Calculated properties

According to r²SCAN with HSE06 band edges, Mg-site Cr in MgZnO₂ (Pmc2₁) (alloy with ordered site occupancies) (remark: such peaks were too low in GaN; this method missed its lab check on levels) has a PL band maximum ħω_max for radiative capture of a VBM hole in charge state +1 of 0.99 eV.